First-principles data

Task: estimate the HSE06 result for rhombohedral Mg2ScTaO6 (R3).
Answer: formation energy -3.16 eV per atom